| Compound | System | Functional | Remark | ¹¹⁵In C_Q [MHz] |
|---|---|---|---|---|
| amorphous InGaZnO4 generated with a cooling rate of 3 K/ps | In atom (bonded to 5 O at 2.10 to 2.35 Å), defect-free, melt-quenched sample 7 | LAK on r2SCAN geometries | such values missed their lab check, which had only other elements; a learned potential made the glass; the sign means little, as η is near 1 | 155 |